Calculated properties

1. AgCuCoSn (Pmmm): optB88-vdW lowest zone-center optical phonon frequency (negative if imaginary) 59.37 cm^-1
2. tetragonal Ge2RuTa5 (P-4m2, no. 115): GGA-PBEsol lowest zone-center optical phonon frequency (negative if imaginary) 106.8 cm^-1
3. rhombohedral C2Ge5Si6Sn (R3m, no. 160): PET-OMAD-S (machine-learned potential) lowest zone-center optical phonon frequency (negative if imaginary) 41.71 cm^-1
4. rhombohedral GeN2Zn (R3m, no. 160): PET-OMAD-S (machine-learned potential) lowest zone-center optical phonon frequency (negative if imaginary) 119.7 cm^-1
5. low cristobalite (O2Si): BEEF-vdW lowest zone-center optical phonon frequency (negative if imaginary) 56.59 cm^-1
6. cubic Cr3Sn (Pm-3n, no. 223): SOGGA lowest zone-center optical phonon frequency (negative if imaginary) 97.45 cm^-1
7. rhombohedral CaIn8Y3 (R3m, no. 160): PET-OMAD-S (machine-learned potential) lowest zone-center optical phonon frequency (negative if imaginary) 12.83 cm^-1
8. tetragonal Co2OS (I-42d, no. 122): PET-MAD-S 1.6 (machine-learned potential) (remark: not the ground state; doubtful: it relaxed to a cell whose proportions differ from the given one's by over 8%) lowest zone-center optical phonon frequency (negative if imaginary) -62.00 cm^-1
9. tetragonal AgCo4Pd (P4/mmm, no. 123): PET-OMat-S (machine-learned potential) lowest zone-center optical phonon frequency (negative if imaginary) 80.77 cm^-1
10. triclinic C28H24N2O4S4 (P-1, no. 2), P = 1.5 GPa: r²SCAN+D3(BJ) lowest zone-center optical phonon frequency (negative if imaginary) 54.76 cm^-1
11. Sr4Si3O10 (I4/mmm): rigid-ion Morse (force field) lowest zone-center optical phonon frequency (negative if imaginary) 84.95 cm^-1
12. Pb5Cd2Se2Te5 (R3m): MACE-MPA-0 (machine-learned potential) lowest zone-center optical phonon frequency (negative if imaginary) 16.46 cm^-1
13. tetragonal Cl4FNa2Ti (P4/mmm, no. 123): SevenNet-l3i5 (machine-learned potential) lowest zone-center optical phonon frequency (negative if imaginary) -61.05 cm^-1
14. CaPt2ZnSi (P4/nmm): PET-OMat-S (machine-learned potential) lowest zone-center optical phonon frequency (negative if imaginary) 51.01 cm^-1
15. monoclinic Al2B2P3Sb (Cm, no. 8): GGA-PBEsol lowest zone-center optical phonon frequency (negative if imaginary) 106.5 cm^-1
16. tetragonal AuCoGa2La (P4/nmm, no. 129): HSEsol lowest zone-center optical phonon frequency (negative if imaginary) -165.2 cm^-1
17. tetragonal AlCo2Cu2Ti2Zn (P-4m2, no. 115): GGA-PBEsol lowest zone-center optical phonon frequency (negative if imaginary) 92.49 cm^-1
18. Sr2La2NiW2O12 (R-3m): PET-OMat-S (machine-learned potential) lowest zone-center optical phonon frequency (negative if imaginary) -184.9 cm^-1
19. hexagonal AuIn2Ni3 (P6/mmm, no. 191): DFT-LDA lowest zone-center optical phonon frequency (negative if imaginary) 28.82 cm^-1
20. InAlB2N4 (I-42m): GGA-PBEsol lowest zone-center optical phonon frequency (negative if imaginary) 248.5 cm^-1, mean high-frequency relative permittivity 5.883, static refractive index n(0) averaged over directions 2.425, Δn (ne − no) 0.070
21. cubic Fe4IrTi (F-43m, no. 216): r2SCAN meta-GGA (remark: doubtful) lowest zone-center optical phonon frequency (negative if imaginary) 113.7 cm^-1
22. monoclinic Au7Ga2In2 (C2/m, no. 12): PET-OMAD-S (machine-learned potential) lowest zone-center optical phonon frequency (negative if imaginary) 22.24 cm^-1
23. monoclinic O3SbSr (C2/m, no. 12): GGA-PBEsol lowest zone-center optical phonon frequency (negative if imaginary) 67.43 cm^-1, lowest photon energy hν with α ≥ 10 μm⁻¹ 1.764 eV, reflectance (589 nm) 38.88 %, n at 589 nm 2.533, imaginary refractive index (589 nm) 2.024, n at 193 nm 2.244
24. triclinic Cl10H6Pb4Si4 (P-1, no. 2): r²SCAN+D3(BJ) lowest zone-center optical phonon frequency (negative if imaginary) 23.49 cm^-1